First-principles data

r2SCAN+rVV10 gives C9H3F5O2 in P-1, No. 2 a formation energy of -0.7 eV/atom.

r2SCAN+U gives Fe2TeO6 in P42/mnm, No. 136 a sizes of spin moments (with spin-orbit coupling, Fe) of 4.02 μB.

r²SCAN predicts that CaLa4Cu6S10 in P-1, No. 2 has a mean Bader basin volume (Ca) of 12.4 Å³, a mean Bader basin volume (La) of 20.6 Å³, a mean Bader basin volume (Cu) of 13.0 Å³ and a mean Bader basin volume (S) of 24.5 Å³.

r²SCAN gives CaGeSe2 in P4/mmm, No. 123 an electron effective mass of 0.16 m_e.

r²SCAN gives Zr3Mn7Fe2 in R-3m, No. 166 a nearest neighbours (Mn–Fe) of 2.46 Å, a nearest neighbours (Mn–Mn) of 2.51 Å, a nearest neighbours (Zr–Fe) of 2.93 Å and a nearest neighbours (Zr–Mn) of 2.98 Å.

r²SCAN gives SrTeF6 in C2/m, No. 12 a hole mass (at 13° from [101]) of 1.3 m_e, a hole mass (along [10−1]) of 2.6 m_e and a hole mass (along b) of 3.4 m_e.

r2SCAN+rVV10 predicts that Tl2PbThS4 in P2/m has a calculated least direct gap of 1.83 eV and a calculated band gap with spin-orbit coupling of 1.14 eV.

r²SCAN predicts that La2MgPt3Ga4 in P-4m2 has an interband ε2 (3 eV) of 7.7 and an interband ε2 (5 eV) of 8.0.